DFT results

With r²SCAN, we obtain for a neutral Te-on-Ge antisite (Te_Ge) in SnGe3Te4 [No. 160] (32-atom supercell, referenced to the pure elements) (remark: doubtful) a ΔE_f of 0.82 eV.
With LDA, we obtain for Pd6Se7Cl [No. 6] (near configuration) a DOS within ~0.4 eV of E_F of 0.587 states/eV per atom.